DFT results

Task: estimate the DFT (LDA) result for trigonal Sn3S2Te4 in P3m1 (remark: doubtful: it includes the strain energy of another functional's geometry).
Answer: E_f -0.2 eV atom⁻¹

Task: estimate the DFT (LDA) result for Ag8Sn in I4/mmm.
Answer: E_f 0.0 eV atom⁻¹

Task: estimate the DFT-PBEsol result for rhombohedral Co2Cu5 in R-3m.
Answer: E_f 0.0 eV atom⁻¹

Q: What does DFT-PBEsol give for monoclinic AgAlS2O8 in C2/m?
A: The E_f is -1.6 eV atom⁻¹.

Q: What does DFT-PBEsol give for FeTl2 in I41/amd?
A: The E_f is 0.6 eV atom⁻¹.

Q: What does DFT-PBEsol give for tetragonal ordered ScSb2O4Br0.5Cl0.5 in I4/mmm?
A: The E_f is -2.1 eV atom⁻¹.

Q: What does DFT-PBEsol give for tetragonal AgLiZnGeTe4 in I-4?
A: The E_f is -0.3 eV atom⁻¹.

Task: estimate the DFT-PBEsol result for tetragonal YSc2As3 in I4/mmm.
Answer: E_f -1.4 eV atom⁻¹